Calculated properties

crystal  system  method  remark  shortest adsorbate-surface O(ads)···In(surf) contact (non-bonded) [angstrom]  largest change in C-O bond length on adsorption [angstrom]
CO₂ on unpassivated In₀.₅Ga₀.₅As(110)  intact molecule, surface coverage 0.69 nm^-2  r²SCAN+rVV10  the alloy is an ordered stand-in  2.81  0.006